Simulation summary

Calculations on Mo((CH3)3CN)2(N(CH3)2)2 adsorbed on Mo(321) precovered with 5.4 CH3 per nm² (lateral cell area: 1.67 nm²) with RPBE//rev-vdW-DF2 (remark: the same calculation in rev-vdW-DF2 missed its lab check on clean surfaces; the layer rearranges into a higher form than its reference, and a lower one may exist; an adsorbed state may be short-lived; the search may have missed a lower arrangement of the layer) yield an adsorption energy, with more negative values meaning stronger binding of 3.73 eV and a change in adsorbate binding energy from the clean surface (positive = weakened, negative = strengthened) of 4.47 eV. Calculations on a Si atom (bonded to 3 O at 1.61 to 1.67 Å and 1 Si at 2.41 Å; 1.5 Å from the defect's centre; 4.2 Å into the amorphous SiO2 from the electrode's outer plane) at an O vacancy (4.1 Å into the amorphous SiO2 from the electrode's outer plane) in a stack of junction of amorphous HfO2 and amorphous SiO2 between TiN(001) slabs with its oxygen content raised by 1.7 atoms per square nanometer with LAK ΔSCF on r2SCAN geometries (remark: atoms' shifts narrowly missed their lab check; one small model of the interface; the stack has a lower, rebuilt form; the oxide's binding energies are probably too high) yield a Si 2p core-electron binding energy (CEBE) from the Fermi level, with one-line calibration to experiment of 103.45 eV. Calculations on the etch step (*N)2(*NH)SiF + HCl(g) → (*N)(*NH)SiClF + *NH (HCl breaking the Si-N back bond (to *N)) on a-Si3N4 (NH2 areal density = 4.3 nm⁻², NH areal density = 4.3 nm⁻²) (at the silicon atom that originally has one 1.61 Å Si-F bond and 1.70, 1.78 and 1.82 Å Si-N bonds, losing the 1.78 Å bond, 1.16 nm² per cell) with r2SCAN+rVV10 (remark: one patch of a glass that a learned potential made; one site of one small amorphous model; the saddle covers only part of the step; the surface is metastable, as it has a lower form) yield a ΔE_ZPE of the transition state vs. separated reactants of 0.13 eV. Calculations on a B atom (in BCl2; bonded to 2 Cl, and to 2 O of the surface) of reacted BCl3 (split into BCl2 (on Ga and O) and Cl (on Ga)) on β-Ga2O3 (010) surface without adsorbates (at a coverage of 0.73/nm²) with r2SCAN ΔSCF on r2SCAN+rVV10 geometries (remark: not checked against measurements; the surface is metastable, as it has a lower form; other products may be lower) yield a B 1s CLS relative to B coordinated to 3 Cl in an isolated BCl3 molecule of -0.66 eV, a ΔBE_initial(B 1s) vs. B bonded to 3 Cl in BCl3(g) of 0.61 eV and a final-state contribution to the B 1s core-level shift relative to B bonded to 3 Cl in gas-phase BCl3 of -1.27 eV. With r²SCAN, we obtain for BeO(10-10) (P63mc) (wurtzite phase, slab thickness 18.7 Å, relaxation in a 1×1 cell, interlayer spacing at the cut 1.56 Å, mixed Be–O termination on both sides, O at a depth of 2.32 Å from the outermost atom) an atomic displacement along the outward surface normal from the bulk-truncated position of -0.04 Å, a lateral displacement relative to the bulk-terminated position of 0.01 Å, a QTAIM atomic charge of -1.73 e and a closest O-Be contact of 1.605 Å. With HSE06 ΔSCF on r2SCAN+rVV10 geometries, we obtain for a C atom (bonded to H, N and C, and to Zr of the surface) of intact adsorbed pyrrole on hydroxylated monoclinic ZrO2(-111), with 4.5 bridging OH per nm² (coverage 0.75 per nm²) (remark: its lab check passed, but had no case like this) an E_B(C 1s) (adsorbate-free surface E_vac = 0, calibrated to one experimental line) of 289.82 eV. Calculations on Ag on Mg's site in MgO (Fm-3m) (charge 0, spin 1/2, about D4h symmetry, nucleus: Mg with 6 O at 2.09 to 2.13 Å, 2.99 Å from the atom with the most spin, mean of 8 alike) with r2SCAN on HSE06 geometries (remark: the isotropic part lacks core polarization) yield an isotropic HFCC of magnesium-25 of 0.63 MHz and an anisotropic ²⁵Mg hyperfine coupling constant b (A∥ = a + 2b) of -0.10 MHz. With r²SCAN, we obtain for grain boundary diffusion of Th along the Σ5 (310)[001] symmetric tilt grain boundary in fcc Ir (remark: this method missed its lab check) a segregation energy, E_seg, with respect to the most stable bulk site in Ir (negative for attraction) of -3.96 eV. Calculations on an O atom (neighbours Ga at 1.87 Å (which has 4 O), Zn at 1.94 Å (4 O), Zn at 2.02 Å (4 O), Zn at 2.06 Å (4 O)) in amorphous ternary oxide containing gallium and zinc in a mole ratio of 1 to 2 (pristine, quenched model 6, 1 eV broadening, energies calibrated against the measured ZnO peak) with r2SCAN with a full core hole (remark: not checked against measurements; a learned potential made the glass) yield an O K-edge absorption intensity at the top of peak 1 of 2 (as a cross section) of 1.24 Mb and a cross section at the 2nd of 2 maxima in the O K-edge NEXAFS of 1.09 Mb. Calculations on the gas-phase reaction Ni(PF3)3 → Ni(PF3)2 + PF3 with a collision-limit estimate on PBE0-D3(BJ) (remark: not checked against measurements) yield an upper-bound log10 k(p→∞) at 200 °C, with k in s⁻¹ of 1.9, an upper-bound log10 k(p→∞) at 300 °C, with k in s⁻¹ of 4.9 and an upper-bound log10 k(p→∞) at 400 °C, with k in s⁻¹ of 6.9. With r²SCAN, we obtain for a bromine interstitial defect (Br_{i}) in RhSi (Pnma) (ground-state site, kick-out geometry with Br on the Si site, Br neighbors: 6 Rh and 4 Si, matrix Si shifted off-lattice) (remark: rough, from a coarse k-mesh) a trace of the relaxation volume tensor of 24.7 Å3. With ωB97X-D3(BJ), we obtain for the transition state of the gas-phase ligand exchange WH2Cp2 + BCl3 → WHCp2Cl + BHCl2 (S = 0 pathway) a W···H separation in the bond undergoing cleavage of 2.30 Å, a Mayer bond index of the breaking W···H bond of 0.19, a B···Cl separation in the bond undergoing cleavage of 1.90 Å, a Mayer bond index of the breaking B···Cl bond of 0.93, a d(W–Cl) of the forming bond of 3.04 Å and a Mayer bond order of the incipient W···Cl bond of 0.31.